First-principles data

| Crystal | Symmetry | Case | Method | Remark | Work function [eV] | measured |
|---|---|---|---|---|---|---|
| ordered Si1.5Ge0.5C (100) | I-4m2, tetragonal | 4.9 Å slab | r2SCAN | - | 5.1 | - |
| SSeV | P63mc, hexagonal | 2D sheet, 4 layers thick | LDA | doubtful | 6.0 | - |
| titanium aluminide (TiAl) | P4/nmm, tetragonal | (100) surface, 8.4 Å slab | r2SCAN | - | 3.8 | - |
| Au2Ti (001) | I4/mmm, tetragonal | 12.7 Å slab | r2SCAN | doubtful | 5.1 | - |
| Al2Ba3Si2 | - | film, in (010) orientation,, thickness ≈ 10 Å | optB86b-vdW | - | 2.9 | - |
| NiPdSi2 (100) | P21, monoclinic | 9.1 Å slab | WC | - | 4.9 | - |
| marcasite iron ditelluride (001) | Pnnm, orthorhombic | 5.8 Å slab | r2SCAN | doubtful | 4.8 | - |
| RbMnTe2 | I-4m2 | (100) surface, 4.3 Å film | PBEsol | - | 4.5 | - |
| Pb2W (0001) | P6222, hexagonal | 5.1 Å slab | optB86b-vdW | - | 4.1 | - |
| Ta2VC3 | Immm | (010) surface, 8.7 Å film | PBE | - | 3.7 | - |
| C49 hafnium digermanide (001) | - | 5.6 Å slab | r2SCAN | - | 4.3 | - |
| ordered Mg0.5Zn0.5O (100) | Cmmm, orthorhombic | 11.8 Å slab | r2SCAN | - | 6.0 | - |
| Ge2HfSi2Ti (100) | C2, monoclinic | 4.4 Å slab | PBE | - | 4.3 | - |
| Cu3Au-type MnPt3 (111) | - | 4.4 Å slab | LDA | - | 5.6 | - |
| CdGeSe3 | R3m, rhombohedral | 2D sheet, 2 layers thick | r2SCAN | doubtful | 6.6 | - |
| Ti | Fm-3m | (110) surface, 5.7 Å film | PBEsol | - | 3.4 | Ti (P63/mmc): work function = 4.1 eV (photoelectric) |
| fluorite-type cobalt disilicide (111) | Fm-3m, cubic | 9.2 Å slab | PBEsol | - | 5.2 | CoSi2 (Fm-3m): work function = 4.62 eV (polycrystal) |
| B3Ir2 (100) | C2/m, monoclinic | 20.9 Å slab | r2SCAN | - | 5.4 | - |
| tantalum(IV) sulfide (TaS2) | - | P substituting for S in a sheet, substituted fraction x = 1/24 | r2SCAN | - | 5.2 | - |
| D022 vanadium trialuminide (100) | I4/mmm, tetragonal | 3.8 Å slab | PBEsol | - | 4.4 | - |
| AlMgPt2 | - | film, in (001) orientation,, ≈10-Å-thick layer, indices in the ordered crystal's lattice basis | PBEsol | - | 4.0 | - |
| InN3Sc2 | - | film, in (001) orientation,, thickness ≈ 10 Å, indexed as {110} in the underlying cubic cell, Ga substituted for the outermost Sc | PBEsol | - | 5.1 | - |
| CoNiSi4 (11-20) | R-3m, rhombohedral | 3.8 Å slab | PBEsol | - | 4.7 | - |
| ordered NiGe0.5Si0.5 (001) | P21, monoclinic | 13.7 Å slab | LDA | - | 4.8 | - |
| DyMn2Si2 (100) | I4/mmm, tetragonal | 3.9 Å slab | PBEsol | - | 4.2 | - |
| ZrTiCoSi2 | I-4m2 | (100) surface, 5.7 Å film | PBE | - | 4.0 | - |
| B20 manganese monosilicide (001) | - | 4.5 Å slab | r2SCAN | - | 4.4 | - |
| rock-salt yttrium bismuthide (001) | Fm-3m, cubic | 18.7 Å slab | WC | - | 4.1 | - |
| LiAg2Ge | - | (110) film, about 9 Å thick, with Mg for the outermost Ag | PBE | - | 3.7 | - |
| MoCu2Al | P4/mmm | (110) surface, 5.9 Å film | LDA | - | 4.8 | - |
| HfPtSi2 (100) | Pmn21, orthorhombic | 4.1 Å slab | PBE | - | 4.5 | - |
| B4N2AsP | R3m | (11-20) surface, 7.4 Å film | PBE | - | 4.6 | - |